Simulation summary

AgFeF5 (space group P-1); r²SCAN+U; gain of a spin spiral over the lowest collinear order: 0.0 meV per magnetic atom; twist of the spin spiral: 0 ° per nm; angle from collinear of the spiral's nearest spins that turn: 0.00 °; share of a twist's cost that competing couplings take away: 5 %
Sr3CoTaO7 (space group I4mm); r²SCAN+U; gain of a spin spiral over the lowest collinear order: 0.0 meV per magnetic atom; angle from collinear of the spiral's nearest spins that turn: 0.00 °; twist of the spin spiral: 0 ° per nm
FeInO3 (space group R3m); r²SCAN; gain of a spin spiral over the lowest collinear order: 10.8 meV per magnetic atom; twist of the spin spiral: 359 ° per nm; period of the spin spiral: 10 Å; angle from collinear of the spiral's nearest spins that turn: 61 °
Bi2MnO6 (space group P312); r²SCAN; gain of a spin spiral over the lowest collinear order: 1.8 meV per magnetic atom; twist of the spin spiral: 562 ° per nm; period of the spin spiral: 6 Å; angle from collinear of the spiral's nearest spins that turn: 17 °
Sr2IrO5 (space group P21/c); r²SCAN; gain of a spin spiral over the lowest collinear order: 2.2 meV per magnetic atom; twist of the spin spiral: 202 ° per nm; period of the spin spiral: 18 Å; angle from collinear of the spiral's nearest spins that turn: 55 °
Na4Mn2Sc3RhS10 (space group P3m1); r²SCAN; gain of a spin spiral over the lowest collinear order: 5.6 meV per magnetic atom
CaVO2 (space group R-3m); r²SCAN+U; gain of a spin spiral over the lowest collinear order: 5.9 meV per magnetic atom; twist of the spin spiral: 368 ° per nm; period of the spin spiral: 10 Å; angle from collinear of the spiral's nearest spins that turn: 61 °
Mg2VO3 (space group Cm); r²SCAN+U; gain of a spin spiral over the lowest collinear order: 8.5 meV per magnetic atom; twist of the spin spiral: 320 ° per nm; period of the spin spiral: 11 Å; angle from collinear of the spiral's nearest spins that turn: 82 °
Na5MnOF5 (space group R3m); r²SCAN+U; gain of a spin spiral over the lowest collinear order: 12.6 meV per magnetic atom; twist of the spin spiral: 369 ° per nm; period of the spin spiral: 10 Å; angle from collinear of the spiral's nearest spins that turn: 60 °
Fe2PdAl3 (space group C2/m); r²SCAN; gain of a spin spiral over the lowest collinear order: 0.0 meV per magnetic atom; twist of the spin spiral: 0 ° per nm; angle from collinear of the spiral's nearest spins that turn: 0.00 °
Rb2CuPd2S4 (space group C2/m); r²SCAN+rVV10; gain of a spin spiral over the lowest collinear order: 0.9 meV per magnetic atom; twist of the spin spiral: 286 ° per nm; period of the spin spiral: 13 Å; angle from collinear of the spiral's nearest spins that turn: 73 °
CuMgO2 (space group I41/amd); r²SCAN+U; gain of a spin spiral over the lowest collinear order: 0.0 meV per magnetic atom; twist of the spin spiral: 0 ° per nm; angle from collinear of the spiral's nearest spins that turn: 0.00 °; share of a twist's cost that competing couplings take away: 90 %
MnCoGa (space group P-3m1); r²SCAN; gain of a spin spiral over the lowest collinear order: 0.0 meV per magnetic atom; twist of the spin spiral: 0 ° per nm; angle from collinear of the spiral's nearest spins that turn: 0.00 °
Cu3FeSc4O9 (space group P-6m2); r²SCAN+U; gain of a spin spiral over the lowest collinear order: 15.7 meV per magnetic atom; twist of the spin spiral: 739 ° per nm; period of the spin spiral: 5 Å; angle from collinear of the spiral's nearest spins that turn: 60 °
Ni2GeO4 (space group Fd-3m); r²SCAN+U; gain of a spin spiral over the lowest collinear order: 0.8 meV per magnetic atom; period of the spin spiral: 10 Å; angle from collinear of the spiral's nearest spins that turn: 71 °; twist of the spin spiral: 344 ° per nm
Fe2AlGe (space group I4/mmm); r²SCAN; gain of a spin spiral over the lowest collinear order: 0.0 meV per magnetic atom; twist of the spin spiral: 0 ° per nm; angle from collinear of the spiral's nearest spins that turn: 0.00 °; share of a twist's cost that competing couplings take away: 65 %
NiPdCl4 (space group P2/m); r²SCAN+U; gain of a spin spiral over the lowest collinear order: 0.5 meV per magnetic atom; twist of the spin spiral: 129 ° per nm; period of the spin spiral: 28 Å; angle from collinear of the spiral's nearest spins that turn: 40 °
LuV2O6 (space group P-1); r²SCAN+U; gain of a spin spiral over the lowest collinear order: 0.0 meV per magnetic atom; angle from collinear of the spiral's nearest spins that turn: 0.00 °; twist of the spin spiral: 0 ° per nm
Fe5Al6 (space group Immm); r²SCAN; gain of a spin spiral over the lowest collinear order: 0.0 meV per magnetic atom; angle from collinear of the spiral's nearest spins that turn: 0.00 °; twist of the spin spiral: 0 ° per nm
Gd2UO6 (space group Immm); r²SCAN; gain of a spin spiral over the lowest collinear order: 0.0 meV per magnetic atom; twist of the spin spiral: 0 ° per nm; angle from collinear of the spiral's nearest spins that turn: 0.00 °
FeCoIr2 (space group I-4m2); r²SCAN; gain of a spin spiral over the lowest collinear order: 0.0 meV per magnetic atom; twist of the spin spiral: 0 ° per nm; angle from collinear of the spiral's nearest spins that turn: 0.00 °; share of a twist's cost that competing couplings take away: 60 %
Cu2Co3O5 (space group Pc); r²SCAN+U; gain of a spin spiral over the lowest collinear order: 3.4 meV per magnetic atom; twist of the spin spiral: 439 ° per nm; period of the spin spiral: 8 Å; angle from collinear of the spiral's nearest spins that turn: 53 °
Cu5FeRh6O13 (space group P-6m2); r²SCAN+U; gain of a spin spiral over the lowest collinear order: 21.3 meV per magnetic atom; period of the spin spiral: 5 Å; angle from collinear of the spiral's nearest spins that turn: 60 °; twist of the spin spiral: 766 ° per nm
Cu5FeAl2Cr2O10 (space group C2/m); r²SCAN+U; gain of a spin spiral over the lowest collinear order: 0.5 meV per magnetic atom
grattarolaite (Fe3O3(PO4)) (space group R3m); r²SCAN+U; gain of a spin spiral over the lowest collinear order: 0.0 meV per magnetic atom; twist of the spin spiral: 0 ° per nm; angle from collinear of the spiral's nearest spins that turn: 0.00 °
Co4Al3Ge (space group Im-3m); r²SCAN; gain of a spin spiral over the lowest collinear order: 0.0 meV per magnetic atom; twist of the spin spiral: 0 ° per nm; angle from collinear of the spiral's nearest spins that turn: 0.00 °; share of a twist's cost that competing couplings take away: 30 %
Sr3Ti2TcO9 (space group C2/c); r²SCAN+U; gain of a spin spiral over the lowest collinear order: 6.7 meV per magnetic atom; twist of the spin spiral: 207 ° per nm; period of the spin spiral: 17 Å
MnO (space group P63/m); r²SCAN+U; gain of a spin spiral over the lowest collinear order: 0.0 meV per magnetic atom; twist of the spin spiral: 0 ° per nm; angle from collinear of the spiral's nearest spins that turn: 0.00 °; share of a twist's cost that competing couplings take away: 90 %